- AlGaS2Te (#25): DFT (LDA) (remark: doubtful: it includes the strain energy of another functional's geometry) formation energy from the elements -0.76 eV/atom
- HfNbTaTiC4 (P-1), -1.6% biaxial strain in the (100) plane: DFT-r2SCAN volume per atom 11.0 Å^3/atom
- C6H6N2O2Te (#2), +1% biaxial strain in the (001) plane: rVV10 volume per atom 11.6 Å^3/atom
- ZrSi2 (Cmcm), +0.75% uniaxial strain along [100]: MVS calculated band gap E_g 0.00 eV [experiment: unstrained ZrSi2 (Cmcm): band gap = 0 eV (metallic, no gap)]